Computed values

N4 Y1 Zr5 (C2/m), neutral N vacancy defect (Vac(N)) by r²SCANh → change in net spin moment caused by a single vacancy 0.00 μB
Ca3 Na1 Pd8 (R3m) by r2SCAN meta-GGA → magnetic moment 0.00 Bohr magnetons per atom
Ca2 Pd2 Si1 (Fdd2), neutral Ca vacancy defect (Vac(Ca)) by r2SCAN meta-GGA → change in net spin moment caused by a single vacancy 0.00 μB
O3 Pd1 Se1 (C2/m), gap: HSE06, wavelength: 589, thickness: 500 by r²SCAN+rVV10 with independent particles and HSE06's gap, where absorption reaches 1 per μm (remark: 0.78 eV above the gap) → photon energy at which the absorption coefficient reaches 1 μm⁻¹ 2.97 eV